Computed values

RPBE//rev-vdW-DF2 gives Ru(CH2C(CH)CH2)(CO)3 adsorbed on Ru(0001) precovered with 12.6 O per nm² (supercell area of 1.59 nm²) (remark: the same calculation in rev-vdW-DF2 missed its lab check on clean surfaces; a ligand is bound by another atom than usual) an adsorption energy relative to that on the clean surface (positive = destabilized) of 4.39 eV.